Task: estimate the DFT (PBEsol) result for Ru4PtNi (Cmmm) (remark: without LO-TO splitting).
Answer: maximum zone-center phonon frequency (no LO-TO splitting) 261 1/cm

Q: What does vdW-DF3-opt1 give for Y5Ga (P4/mmm)?
A: The V/N is 28.0 Å³ per atom.

Task: estimate the PET-MAD-S 1.6 (machine-learned potential) result for Ag2Zn2AlGaTe6 (P1) (at a pressure of 1.5 GPa) (remark: without LO-TO splitting).
Answer: maximum zone-center phonon frequency (no LO-TO splitting) 325 1/cm

Q: What does r2SCAN+D3(BJ) give for H4SnNCl3 (R3) (at a pressure of 1.5 GPa)?
A: The V/N is 17.9 Å³ per atom.

Task: estimate the DFT (PBEsol) result for InAuNiSn (P3m1).
Answer: lowest zone-centre optic mode frequency (negative when imaginary) 101.6 1/cm, phonon-limited basal-plane resistivity at room temperature 6.516 μΩ cm, ρ_ph(300 K) along c 17.99 μΩ cm, electron-phonon interaction constant lambda 0.376 and electron mean free path at room temperature 11.93 nm

Q: What does rev-vdW-DF2 give for BaCa2I6 (R-3m) (in the BaPb2I6 lattice)?
A: The calculated E_g^dir is 3.621 eV.

Task: estimate the r2SCAN meta-GGA result for Pt2Cu5Ni (I4/mmm) (+1% biaxial strain in the (100) plane).
Answer: calculated bandgap energy 0.00 eV

Task: estimate the DFT (PBEsol) result for SrSn2Se3 (P-3m1) (remark: without LO-TO splitting).
Answer: maximum zone-center phonon frequency (no LO-TO splitting) 164 1/cm

Task: estimate the r2SCAN meta-GGA result for Sn3Ge5 (P-4m2) (+0.75% biaxial strain in the (110) plane).
Answer: calculated bandgap energy 0.00 eV

Task: estimate the HSE06 hybrid DFT result for TiSiO4 (I41/a) (remark: without LO-TO splitting).
Answer: maximum zone-center phonon frequency (no LO-TO splitting) 919 1/cm

Q: What does rev-vdW-DF2 give for Hf2S3Se (Pm)?
A: The calculated bandgap energy is 0.75 eV.

Task: estimate the r2SCAN meta-GGA result for In4Si3GeO14 (Pm).
Answer: static dielectric constant 10.7

Task: estimate the HSE06 hybrid DFT result for SrCaAlTaO6 (F-43m) (remark: doubtful: it includes the strain energy of another functional's geometry).
Answer: formation energy referenced to the Fm-3m phases of Sr2AlTaO6 and Ca2AlTaO6 3.039 meV atom⁻¹

Task: estimate the DFT (PBEsol) result for In2AsPSe6Te2 (P1).
Answer: polycrystalline transverse sound velocity 1.357 km s⁻¹ and Debye characteristic temperature from elastic data 146.9 K

Task: estimate the r2SCAN meta-GGA result for HgZnSeTe (Cc).
Answer: lowest zone-centre optic mode frequency (negative when imaginary) 27.20 1/cm

Task: estimate the HSE06+BSE result for AgGaCl3Br (P1) (uniaxial strain ε = -1% along [100]).
Answer: E_b (lowest direct exciton) 1.221 eV, lowest bright exciton energy 3.502 eV and refractive index n at 589 nm with electron-hole interaction 1.865